At the PBEsol, with independent particles level, dysprosium lead boride (Dy3PbB) [Pm-3m, cubic] (gap: HSE06, wavelength: 365, period: 100, width: 30, height: 150) shows an optical constant n of the film at a wavelength of 365 nm of 2.69 and a film extinction coefficient at 365 nm of 4.00.